1. zinc-blende GaP [F-43m], Sb on Ga's site, charge -1, spin 1/2, about C3v symmetry: DD-PBE0 on HSE06 geometries summed spin population Σρ(Ga) 0.22 electrons, summed spin population Σρ(P) 0.47 electrons, summed spin population Σρ(Sb) 0.31 electrons
2. monoclinic Ga$_{2}$O$_{3}$, Sr replacing Ga (Sr$_\text{Ga}$), charge +1, spin 1, on the Ga site with 6 O at a mean 2.00 Å, about Cs symmetry: r2SCAN on HSE06 geometries (remark: a lower, rearranged state exists) summed spin population Σρ(Ga) -0.03 electrons, summed spin population Σρ(O) 2.02 electrons, summed spin population Σρ(Sr) 0.02 electrons
3. wurtzite GaN [P63mc], interstitial Ru, charge +1, spin 1/2, about Cs symmetry: DD-PBE0 on HSE06 geometries (remark: this charge is never the stable one) summed spin population Σρ(Ga) 0.05 electrons, summed spin population Σρ(N) 0.23 electrons, summed spin population Σρ(Ru) 0.72 electrons
4. ZnGaInO$_{4}$ [P2/m, no. 10], Li–Sn defect pair (Li$_\text{Zn}$–Sn$_\text{Ga}$), Ga and Zn ordered in rows, charge +1, spin 1/2, about C1 symmetry: HSE summed spin population Σρ(Ga) -0.02 electrons, summed spin population Σρ(In) 0.00 electrons, summed spin population Σρ(Li) 0.00 electrons, summed spin population Σρ(O) 1.02 electrons, summed spin population Σρ(Sn) 0.00 electrons, summed spin population Σρ(Zn) 0.01 electrons